{"compound": "MgCdSiS4", "space_group": "I-4", "method": "HSEsol", "heat of formation [eV atom⁻¹]": -1.00}
{"compound": "Ca2RhN2", "space_group": "#139", "method": "r2SCAN", "heat of formation [eV atom⁻¹]": -0.72}
{"compound": "UOs2P2", "space_group": "I4/mmm", "method": "r2SCAN", "heat of formation [eV atom⁻¹]": -0.67}
{"compound": "BaPdTeO5", "space_group": "#74", "method": "r2SCAN+rVV10", "heat of formation [eV atom⁻¹]": -1.67}
{"compound": "RaBaPo2", "space_group": "#166", "method": "r2SCAN", "heat of formation [eV atom⁻¹]": -1.83}
{"compound": "BaRhF7", "space_group": "#2", "method": "r2SCAN", "heat of formation [eV atom⁻¹]": -2.49}
{"compound": "TlLaO3", "space_group": "#11", "method": "HSE06", "heat of formation [eV atom⁻¹]": -1.97}
{"compound": "BeIn2Te4", "space_group": "#121", "method": "PBE", "heat of formation [eV atom⁻¹]": -0.24}
{"compound": "PdF2", "space_group": "#71", "method": "r2SCAN", "heat of formation [eV atom⁻¹]": -1.33, "experiment": "PdF2 (phase not stated): formation enthalpy -112 kcal/mol (298 K)"}
{"compound": "NaSr2GdTe4", "space_group": "#139", "method": "r2SCAN+rVV10", "heat of formation [eV atom⁻¹]": -1.75}
{"compound": "CoRh2GeO6", "space_group": "R3", "method": "r2SCAN+U", "heat of formation [eV atom⁻¹]": -1.27}
{"compound": "Nb4CoSi", "space_group": "#124", "method": "r2SCAN", "heat of formation [eV atom⁻¹]": -0.35}
{"compound": "AgFe3Se5", "space_group": "#1", "method": "r2SCAN", "heat of formation [eV atom⁻¹]": -0.31}
{"compound": "K2PdAs2", "space_group": "#63", "method": "PBE", "heat of formation [eV atom⁻¹]": -0.52}
{"compound": "KMnCl3", "space_group": "#167", "method": "r2SCAN+U", "heat of formation [eV atom⁻¹]": -1.90, "experiment": "KMnCl3 (phase not stated): formation enthalpy -223.4 kcal/mol, or -1.938 eV/atom (298 K, solution calorimetry)"}
{"compound": "ScCrTe6", "space_group": "#148", "method": "r2SCAN", "heat of formation [eV atom⁻¹]": -0.43}
{"compound": "BaBOF3", "space_group": "#4", "method": "r2SCAN", "heat of formation [eV atom⁻¹]": -3.56}
{"compound": "Zn(OH)2", "space_group": "Pna21", "method": "r2SCAN+rVV10", "heat of formation [eV atom⁻¹]": -1.28, "experiment": "Zn(OH)2 (P212121): formation enthalpy -641.9 kJ/mol (single crystal, 298 K)"}
{"compound": "CsRb2Tl3Bi2", "space_group": "#63", "method": "PBE", "heat of formation [eV atom⁻¹]": -0.27}
{"compound": "CaZnSn", "space_group": "P63mc", "method": "r2SCAN+rVV10", "heat of formation [eV atom⁻¹]": -0.61}
{"compound": "Nb3V3RhGa", "space_group": "#146", "method": "PBE", "heat of formation [eV atom⁻¹]": -0.23}
{"compound": "Ti2Be3Ge", "space_group": "R-3m", "method": "r2SCAN", "heat of formation [eV atom⁻¹]": -0.38}
{"compound": "Cu(NO3)2", "space_group": "#15", "method": "r2SCAN+rVV10", "heat of formation [eV atom⁻¹]": -0.37, "experiment": "Cu(NO3)2 (phase not stated): formation enthalpy -73.4 kcal/mol (298 K)"}
{"compound": "Mo2Ir", "space_group": "Cmcm", "method": "r2SCAN+rVV10", "heat of formation [eV atom⁻¹]": 0.01}
{"compound": "ordered WBr1.5Cl1.5", "space_group": "#38", "method": "r2SCAN+U+rVV10", "heat of formation [eV atom⁻¹]": -0.84}
{"compound": "SrLu2PtO5", "space_group": "#90", "method": "r2SCAN+rVV10", "heat of formation [eV atom⁻¹]": -2.97}
{"compound": "Mo3HSI3", "space_group": "#12", "method": "r2SCAN", "heat of formation [eV atom⁻¹]": -0.41}
{"compound": "γ′-TiCo3", "method": "PBEsol", "heat of formation [eV atom⁻¹]": -0.29}
{"compound": "SOF4", "space_group": "#15", "method": "r2SCAN+rVV10", "heat of formation [eV atom⁻¹]": -1.60}
{"compound": "YSiF", "space_group": "#63", "method": "r2SCAN", "heat of formation [eV atom⁻¹]": -2.33}
{"compound": "Cu2CoO4", "space_group": "#2", "method": "r2SCANh", "heat of formation [eV atom⁻¹]": -0.89}
{"compound": "NiSnAs2O6", "space_group": "#146", "method": "r2SCAN+rVV10", "heat of formation [eV atom⁻¹]": -1.44}